{"compound": "tetragonal WSi2 (tungsten silicide)", "space_group": "I4/mmm", "system": "freestanding (101) thin film (t = 2.97 nm), 30 atomic layers thick, terminated on each side by Si 0.99 Å above the next W plane before relaxation, current in the [1-1-1] direction at 300 K", "method": "RPBE on rescaled r2SCAN geometries", "remark": "not checked against measurements", "ballistic conductance per unit width for a Fermi level shift of -0.2 eV [G₀/nm]": 10.3, "ballistic conductance per unit width for a Fermi level shift of -0.1 eV [G₀/nm]": 9.47, "ballistic conductance per unit width for a Fermi level shift of +0.1 eV [G₀/nm]": 8.15, "ballistic conductance per unit width for a Fermi level shift of +0.2 eV [G₀/nm]": 6.87}
{"compound": "cubic Rh (metallic rhodium)", "space_group": "Fm-3m", "system": "freestanding (100) thin film (t = 1.14 nm), slab of 6 atomic layers, ordered O adlayer (6.9 atoms/nm²) on the top surface, 300 K, transport along [001]", "method": "r²SCAN", "remark": "not checked against measurements", "ballistic conductance divided by width (Gb/W) [G₀/nm]": 21.4, "G_ballistic/A [×10¹⁵ S/m²]": 1.45, "bulk-normalized ballistic conductance per area": 0.610, "conductivity normalised by its bulk value at the same constant τ": 0.353, "ballistic conductance relative to the clean film along the same crystal direction": 0.769}
{"compound": "CoAl", "space_group": "Pm-3m", "system": "free-standing 1 nm thick (110) film, 5 atomic layers, 300 K, current along [1-10]", "method": "RPBE on rescaled PBEsol geometries", "remark": "not checked against measurements", "ballistic conductance divided by width (Gb/W) [G₀/nm]": 6.03, "G_ballistic/A [×10¹⁵ S/m²]": 0.460, "bulk-normalized ballistic conductance per area": 1.10, "conductivity normalised by its bulk value at the same constant τ": 0.848}
{"compound": "cubic Mo (molybdenum)", "space_group": "Im-3m", "system": "freestanding (100) thin film (t = 1.1 nm), 7 monolayers, 300 K, transport along [001]", "method": "PBEsol on rescaled r2SCAN geometries", "remark": "not checked against measurements; functionals differ widely on its moments", "ballistic conductance per unit width for a Fermi level shift of -0.2 eV [G₀/nm]": 11.3, "ballistic conductance per unit width for a Fermi level shift of -0.1 eV [G₀/nm]": 13.9, "ballistic conductance per unit width for a Fermi level shift of +0.1 eV [G₀/nm]": 15.1, "ballistic conductance per unit width for a Fermi level shift of +0.2 eV [G₀/nm]": 14.4}
{"compound": "cubic RhAl (rhodium aluminide)", "space_group": "Pm-3m", "system": "freestanding (100) thin film (t = 0.45 nm), 3 atomic planes, both outermost planes Al, [010] transport at 300 K", "method": "PBEsol on rescaled r2SCAN geometries", "remark": "not checked against measurements; the relaxation wasn't fully converged; functionals differ widely on its moments", "ballistic conductance per unit width for a Fermi level shift of -0.2 eV [G₀/nm]": 5.18, "ballistic conductance per unit width for a Fermi level shift of -0.1 eV [G₀/nm]": 6.32, "ballistic conductance per unit width for a Fermi level shift of +0.1 eV [G₀/nm]": 7.37, "ballistic conductance per unit width for a Fermi level shift of +0.2 eV [G₀/nm]": 7.32}
{"compound": "orthorhombic Ni2Si (dinickel silicide)", "space_group": "Pnma", "system": "freestanding (010) thin film (t = 0.18 nm), 1 ML, T = 300 K, I ∥ [100]", "method": "RPBE on rescaled r2SCAN geometries", "remark": "not checked against measurements", "ballistic conductance divided by width (Gb/W) [G₀/nm]": 2.68, "G_ballistic/A [×10¹⁵ S/m²]": 1.10, "bulk-normalized ballistic conductance per area": 1.67, "conductivity normalised by its bulk value at the same constant τ": 2.06, "G↑/(G↑ + G↓) in the ballistic limit (↑ = majority spin) [%]": 65}
{"compound": "Ir", "space_group": "Fm-3m", "system": "free-standing 3.11 nm thick (111) film, 14 atomic layers, with 7.8 O atoms/nm² adsorbed in an ordered layer on the top face, 300 K, current along [10-1]", "method": "PBEsol on rescaled r2SCAN geometries", "remark": "not checked against measurements", "ballistic conductance per unit width for a Fermi level shift of -0.2 eV [G₀/nm]": 57.1, "ballistic conductance per unit width for a Fermi level shift of -0.1 eV [G₀/nm]": 57.1, "ballistic conductance per unit width for a Fermi level shift of +0.1 eV [G₀/nm]": 56.2, "ballistic conductance per unit width for a Fermi level shift of +0.2 eV [G₀/nm]": 55.8}
{"compound": "cubic RuAl (ruthenium monoaluminide)", "space_group": "Pm-3m", "system": "freestanding (100) thin film (t = 3.13 nm), 21 atomic planes, both outermost planes Al, [010] transport at 300 K", "method": "PBEsol + non-self-consistent spin-orbit coupling on rescaled r2SCAN geometries", "remark": "not checked against measurements", "ballistic conductance per unit width for a Fermi level shift of -0.2 eV [G₀/nm]": 52.0, "ballistic conductance per unit width for a Fermi level shift of -0.1 eV [G₀/nm]": 48.8, "ballistic conductance per unit width for a Fermi level shift of +0.1 eV [G₀/nm]": 39.6, "ballistic conductance per unit width for a Fermi level shift of +0.2 eV [G₀/nm]": 35.3}
{"compound": "cubic Nb (niobium metal)", "space_group": "Im-3m", "system": "freestanding (100) thin film (t = 1.83 nm), 11 monolayers, 300 K, transport along [011]", "method": "PBEsol + non-self-consistent spin-orbit coupling on rescaled r2SCAN geometries", "remark": "not checked against measurements", "ballistic conductance divided by width (Gb/W) [G₀/nm]": 26.0, "G_ballistic/A [×10¹⁵ S/m²]": 1.12, "bulk-normalized ballistic conductance per area": 0.583, "conductivity normalised by its bulk value at the same constant τ": 0.481}
{"compound": "cubic Cu (copper)", "space_group": "Fm-3m", "system": "freestanding (100) thin film (t = 1.07 nm), slab of 6 atomic layers, ordered F adlayer (7.8 atoms/nm²) on the top surface, 300 K, transport along [001]", "method": "PBEsol on rescaled r2SCAN geometries", "remark": "not checked against measurements", "ballistic conductance per unit width for a Fermi level shift of -0.2 eV [G₀/nm]": 9.87, "ballistic conductance per unit width for a Fermi level shift of -0.1 eV [G₀/nm]": 8.36, "ballistic conductance per unit width for a Fermi level shift of +0.1 eV [G₀/nm]": 9.11, "ballistic conductance per unit width for a Fermi level shift of +0.2 eV [G₀/nm]": 11.4}
{"compound": "TiSi2", "space_group": "Cmcm", "system": "free-standing 0.9 nm thick (010) film, 6 atomic layers, both faces Si-terminated and cut 1.99 Å above the next Ti layer, 300 K, current along [100]", "method": "r²SCAN", "remark": "not checked against measurements", "ballistic conductance per unit width for a Fermi level shift of -0.2 eV [G₀/nm]": 10.9, "ballistic conductance per unit width for a Fermi level shift of -0.1 eV [G₀/nm]": 11.2, "ballistic conductance per unit width for a Fermi level shift of +0.1 eV [G₀/nm]": 8.56, "ballistic conductance per unit width for a Fermi level shift of +0.2 eV [G₀/nm]": 7.72}
{"compound": "orthorhombic NiSi (nickel monosilicide)", "space_group": "Pnma", "system": "freestanding (100) thin film (t = 0.77 nm), 12 atomic planes, both sides ending in Si 0.87 Å above the adjacent Ni plane as cut, ordered H overlayer adsorbed on the upper side at 5.4 atoms nm⁻², current in the [001] direction at 300 K", "method": "PBEsol on rescaled r2SCAN geometries", "remark": "not checked against measurements", "ballistic conductance divided by width (Gb/W) [G₀/nm]": 4.93, "G_ballistic/A [×10¹⁵ S/m²]": 0.499, "bulk-normalized ballistic conductance per area": 0.976, "conductivity normalised by its bulk value at the same constant τ": 0.341, "ballistic conductance relative to the clean film along the same crystal direction": 1.19}